| compound | case | functional | remark | quadrupole coupling C_Q of ¹⁷O [MHz] | field-gradient asymmetry η |
|---|---|---|---|---|---|
| amorphous In-Ga mixed oxide with a molar In-to-Ga ratio of 1:5 | O atom (neighbours Ga at 1.86 Å (which has 4 O), Ga at 1.90 Å (4 O), Ga at 1.92 Å (4 O); 3.82 Å from the defect) at an O vacancy (charge +2; the missing O was bonded to 1 In and 2 Ga; nearest metals In at 1.9 Å, Ga at 2.0 Å, Ga at 2.6 Å, Ga at 2.7 Å and In at 3.3 Å) | HSE06 on r2SCAN geometries | such values missed their lab check; a learned potential made the glass; includes a lasting rearrangement of the glass | 5.19 | 0.49 |